r2SCAN predicts that Na8P8O24·6H2O (space group P-1) has an electron mass 17° off the [1−10] direction of 0.58 m_e, an electron mass 10° off the [110] direction of 0.61 m_e and an electron effective mass at 8° from the normal to the ab plane of 0.63 m_e.

r2SCAN+rVV10 gives C8H18N4O5 (space group C2) an electron m* (∥ b) of 1.5 m_e, an electron mass 10° off the [10−1] direction of 1.9 m_e and an electron mass 16° off the [101] direction of 2.6 m_e.

r2SCAN+rVV10 predicts that orthorhombic CsK2AgCl4 (space group Cmcm) has an effective electron mass in the a direction of 0.43 m_e, an electron m* (∥ b) of 0.58 m_e and an electron mass parallel to the c-axis of 0.62 m_e.

r2SCAN gives rhombohedral MgPt(BO3)2 (space group R-3) an ab-plane effective electron mass of 2.9 m_e and an electron mass parallel to the c-axis of 6.2 m_e.

r2SCAN+rVV10 predicts that GeAt2 (space group P-3m1) has an ab-plane effective electron mass of 0.15 m_e and an electron mass parallel to the c-axis of 0.53 m_e.

r2SCAN+U gives monoclinic InMoO4 (space group P21/c) an electron m* (∥ b) of 1.6 m_e, an electron mass in a direction 13° away from the perpendicular to the b–c plane of 2.0 m_e and an effective mass of electrons at an angle of 13° to the crystallographic c axis of 2.8 m_e.

r2SCAN gives Yb3P6O6N8 (space group P-3) an ab-plane effective electron mass of 0.68 m_e and an electron mass parallel to the c-axis of 0.59 m_e.

r2SCAN+rVV10 gives CaIn2As2 (space group P63/mmc) an ab-plane effective electron mass of 0.11 m_e and an electron mass parallel to the c-axis of 0.051 m_e.